Simulation summary

HSE06 hybrid DFT run on near-interface As vacancy at Al2O3 on As-terminated GaAs(001), at a depth of 0.7 Å in GaAs, measured from interface 1 between its upper As-terminated (001) face and Al2O3 (remark: one site in one model; includes a wider rearrangement of the stack; the defect moves or rebonds away from this site; this method missed its lab check) finished: 0/-1 trap level above the GaAs valence band edge = 0.37 eV
TASK run on O replacing a dangling-bond As atom whose three back-bonds go to Ga, near the HfO2/GaAs(110) interface, interface 2: lower (110) face of GaAs abutting HfO2, 1.1 Å into GaAs (remark: one site in one model; the defect moves or rebonds away from this site; includes a wider rearrangement of the stack; the same calculation in HSE06 missed its lab check) finished: 0/-2 trap level above the GaAs valence band edge = 0.44 eV
r2SCAN meta-GGA run on As vacancy near the heterointerface of Al0.25Ga0.75As grown pseudomorphically on GaAs(001), at a depth of 7.8 Å in the Al0.25Ga0.75As from interface 2, with 1 Al + 3 Ga as nearest neighbors (remark: one site in one model; one charge is only metastable; the same calculation in HSE06 missed its lab check) finished: +3/+2 trap level above the GaAs valence band edge = -0.23 eV, +3/+1 trap level above the GaAs valence band edge = -0.35 eV, +2/+1 trap level above the GaAs valence band edge = -0.47 eV